Simulation summary

Crystal; Symmetry; System; Functional; Remark; Result; measured
ordered Ba₀.₅Sr₀.₅GeO₃; P4/mmm, No. 123; Sr_Ba⁰ defect, 40-atom cell; DFT-PBEsol; doubtful; DOS within ~0.4 eV of E_F 0.030 states/eV per atom; -
ordered Sn₀.₅Ge₀.₂₅Si₀.₂₅; R3m, No. 160; Ga_Sn defect (next to 1 Si and 3 Sn), 1 in 14; DFT-PBE; -; DOS within ~0.4 eV of E_F 0.200 states/eV per atom; -
LaYTa2O8; C2; neutral Ta vacancy (site 2 of 2), 24-atom cell; HSE06@PBE; -; "calculated largest spacing between adjacent energy levels near the Fermi level 3.565 eV; calculated gap between the highest occupied and lowest unoccupied levels 1.867 eV; total spin magnetic moment of the cell 1 μB; largest atomic spin magnetic moment 0.266 μB"; -
(101̄0)-oriented Al₂Ru surface; P3̄m1, No. 164; 14.8 Å film; DFT-PBE; doubtful: it includes the strain energy of another functional's geometry; surface energy γ 1.59 J/m²; -
NbV3O8; Pmm2; -; optB86b-vdW; -; "DOS within ~0.4 eV of E_F 0.348 states/eV per atom; spin polarization near E_F 66.02 %; largest atomic spin magnetic moment 1.350 μB"; -
CoCuN₄Sr₄; C2/m, No. 12; -; MACE-MPA-0 (machine-learned potential); -; formation energy from the elements -0.55 eV atom⁻¹; -
CdP₂Si; -; slab model of the (112̄0) surface, about 8 Å thick (on the ordered crystal's own axes); AM05; -; electron affinity (EA) 4.54 eV; -
Cu2In2STe2Se; P1; -; DFT-PBE; -; mean separation ⟨d⟩ between tellurium and its 4 closest neighbors 2.720 angstrom; -
ordered AlAs₀.₅Sb₀.₅; P3m1, No. 156; -; DFT-PBE; -; "lattice parameter a 4.216 angstrom; unit-cell parameter c 6.942 angstrom"; -
(100)-oriented ReSi₄V surface; C2/m, No. 12; 7.7 Å film; DFT-PBEsol; -; electron work function 4.51 eV; -
1T-PtSSe; -; 2D sheet, 4 layers; DFT-r2SCAN; doubtful; DOS within ~0.2 eV of E_F 0.116 states/eV per atom; -
GeSnW; C2/m, No. 12; -; DFT-PBEsol; -; DOS within ~0.2 eV of E_F 0.345 states/eV per atom; -
ordered RuGe₀.₇₅Si₀.₂₅; R3, No. 146; Ru_Si⁰ defect, 32-atom cell; SCAN; -; calculated gap between the highest occupied and lowest unoccupied levels 0.000 eV; -
(100)-oriented Ba₂K₅Sb₃ surface; I4/mmm, No. 139; 8.7 Å film; r²SCAN+D3(BJ)-ATM; -; calculated band gap E_g 0.00 eV; -
(112̄0)-oriented rhombohedral Al₄C₃ surface; -; 6.7 Å film; PET-MAD-S 1.6+D3(BJ) (machine-learned potential); -; surface energy γ 2.20 J/m²; -
(001)-oriented pyrite-type AlHO₂ surface; -; 9.5 Å film; DFT-PBE; doubtful: it includes the strain energy of another functional's geometry; surface energy γ 0.61 J/m²; AlHO2 (boehmite, Cmcm): mean surface energy = 0.5 J/m² (surface enthalpy)
B₆MnTi₂; R3̄m, No. 166; -; MACE-MPA-0 (machine-learned potential); -; mean atomic volume 8.2 Å³/atom; -
ordered In₀.₂Ga₀.₈Sb; R3m, No. 160; -; PBE+D3; -; calculated band gap E_g 0.00 eV; -
Fe₃Re; -; slab model of the (0001) surface, about 10 Å thick ({0001} on the underlying hexagonal axes), with Os for the outermost Fe; DFT-PBE; doubtful; DOS within ~0.2 eV of E_F 1.019 states/eV per atom; -
Heusler LiPd2Ge; Fm-3m; neutral Ge-on-Pd antisite, 32-atom cell; DFT (LDA); -; DOS within ~0.4 eV of E_F 0.390 states/eV per atom; -
MgHg4Te5; I-4m2; -; DFT-PBEsol; -; mean atomic volume 34.4 Å³/atom; -
VWN2; Imm2; (100) surface, 5.6 Å film; vdW-DF-C09; -; DOS within ~0.2 eV of E_F 0.698 states/eV per atom; -
(010)-oriented HfNTi surface; Cmmm, No. 65; 11.2 Å film; DFT-PBE; -; electron work function 3.50 eV; -
Sn3S2Se4; C2/m; -; PBE+D3(BJ); doubtful; m_e* 0.30 m_0; -
ZrTiO4; P21; (001) surface, 10.1 Å film; DFT-PBEsol; -; electron affinity (EA) 1.65 eV; -
CdHgZnTe3; -; (010) film, about 9 Å thick ({100} on the underlying tetragonal axes), with Se for the outermost Te; DFT-PBEsol; -; ionization potential (IP) 5.42 eV; -
Si₂TaTi; -; slab model of the (010) surface, about 10 Å thick (on the ordered crystal's own axes), with Hf for the outermost Ta; DFT-r2SCAN; -; electron work function 3.84 eV; -
(010)-oriented ordered In₀.₂Ga₀.₄Al₀.₄As surface; Imm2, No. 44; 6.1 Å film; DFT (LDA); -; "average nearest-neighbor distance 2.456 angstrom; slab thickness between the outermost nuclei 4.684 angstrom; separation of the closest pair of atoms 2.424 angstrom"; -
S₄SnTi; P2/m, No. 10; 2D sheet, 1 layer; vdW-DF-cx; -; cleaving energy 0.42 J/m²; -
TaSTe; I-4m2; -; DFT-PBEsol; -; "lattice parameter a 7.224 angstrom; unit-cell parameter c 10.89 angstrom; ρ 7.960 g/cm3; average nearest-neighbor distance 2.564 angstrom; separation of the closest pair of atoms 2.408 angstrom"; -
Hf₃N₈Si₃; R3, No. 146; C_N defect (next to 3 Si), 12.5% C; DFT-PBE; doubtful; calculated gap between the highest occupied and lowest unoccupied levels 0.556 eV; -
TaTe₄Zr; P3̄m1, No. 164; Br_Te defect (next to 3 Zr), 6.25% Br; DFT (LDA); -; DOS within ~0.4 eV of E_F 0.497 states/eV per atom; -